Within r2SCAN meta-GGA, AgSnSb [P3m1] is found to have an a-axis length of 4.191 Å, a c lattice constant of 5.046 Å, a D$_{calc}$ of 7.535 g/cm^3, an average nearest-neighbor distance ⟨d$_{NN}$⟩ of 2.929 Å, a minimum first-shell distance around Sn of 2.957 Å and a maximum distance from Sn to its first-shell neighbors of 2.970 Å.

CdI2-type vanadium(IV) telluride (+1.5% biaxial strain in the (0001) plane) was studied in rev-vdW-DF2, where its out-of-plane strain ε$_⊥$ for the (0001) orientation equals -1.738 %.

Within mBEEF, ordered Al$_{0.625}$Ga$_{0.375}$P$_{0.5}$As$_{0.5}$ [P1] is found to have a density of electronic states g(E) within roughly 0.4 eV on either side of the Fermi level of 0.280 states/eV per atom.

Pd3Ag6Sn2Bi [P3m1] was studied in r2SCAN meta-GGA, where its volume equals 18.6 Å³ per atom.

Within rVV10, VSn$_2$PtSe$_8$ [P3m1] (-1.6% uniaxial strain along [0001]) is found to have a density of electronic states g(E) within roughly 0.4 eV on either side of the Fermi level of 0.387 states/eV per atom, a spin polarization around the Fermi energy of 56.24 % and a maximum atom-resolved spin moment of 1.545 μ_B.

Within v2-sregTM, HfVCr$_2$N$_2$ [Amm2] (on the lattice of HfVMo2N2) (remark: doubtful) is found to have a magnetic moment per atom of 0.48 μB per atom.

elemental iron (Fe) [Fm$\bar{3}$m] (+2.4% shear strain between [001] and [110]) was studied in rVV10, where its theoretical energy band gap equals 0.00 eV. As measured, unstrained Fe (phase not stated) has a band gap of 0 eV (a metal, no gap).

Rb$_2$PbTe$_2$ [Ibam] (+0.75% biaxial strain in the (001) plane) was studied in PET-OMat-S (machine-learned potential), where its volume equals 49.1 Å³ per atom.

CdBH5 [C2/c] (-0.5% biaxial strain in the (001) plane) was studied in DD-PBE0, where its theoretical direct gap E$_g$,dir equals 4.356 eV.

La2Ir3GaSi4 [P-4m2] (at 6 GPa) was studied in HSE06 hybrid DFT, where its theoretical energy band gap equals 0.00 eV.

Within r2SCAN meta-GGA, InGaCrAlO$_6$ [R3] (spins 120° spiral) is found to have a maximum atom-resolved spin moment of 2.396 μ_B and a magnetic energy difference ΔE vs. the FM-start calculation of -0.582 meV per Cr atom.

Within HSE06 hybrid DFT, Y3Pd2In3 [P-62m] (-1.6% biaxial strain in the (0001) plane) is found to have a volume of 23.1 Å³ per atom.

Within rev-vdW-DF2, stibane (SbH$_3$) [Ama2] is found to have a c lattice constant of 5.417 Å, a D$_{calc}$ of 2.942 g/cm^3 and an average nearest-neighbor distance ⟨d$_{NN}$⟩ of 1.749 Å.

W$_2$CrSe$_4$Te$_2$ [P3m1] (-0.75% biaxial strain in the (0001) plane) was studied in rev-vdW-DF2, where its volume equals 22.0 Å³ per atom.

Within PET-MAD-S 1.6 (machine-learned potential), RbAlP [C2/m] is found to have a ΔE$_f$ of -0.59 eV/atom.

Within EAM (force field), Ta3W2Mo3 [Immm] (+0.8% uniaxial strain along [010]) is found to have a volume of 16.6 Å³ per atom.

Within r2SCAN+rVV10, CaNi$_2$Sb$_2$ [I4/mmm] is found to have a density of electronic states g(E) within roughly 0.2 eV on either side of the Fermi level of 0.463 states/eV per atom.

Within r2SCAN meta-GGA, ordered Ta$_{1.5}$Nb$_{0.5}$Ru [P1] is found to have a volume of 16.5 Å³ per atom.

Within DFT (PBEsol), Na3PS4 [Pmn21] (on the lattice of Na3PSe4) is found to have an average electron effective mass of 0.42 m₀.

Within DFT (PBEsol), C15 ZrMn$_2$ (remark: doubtful) is found to have a maximum atom-resolved spin moment of 0.797 μ_B.

Within r2SCAN meta-GGA, TiTcNiAl [F$\bar{4}$3m] (on the lattice of TiTcPtAl) is found to have a bulk modulus of 144 GPa.

Within HSE06 hybrid DFT, CuNCO [Cm] (+1.2% uniaxial strain along [010]) is found to have an average electron effective mass of 1.30 m₀.

CrFCl$_2$ [Immm] (+1% biaxial strain in the (001) plane) was studied in DD-r2SCANH, where its theoretical energy band gap equals 4.18 eV.

Zr2C [P-3m1] was studied in r2SCAN meta-GGA, where its ΔE$_f$ equals -0.73 eV/atom.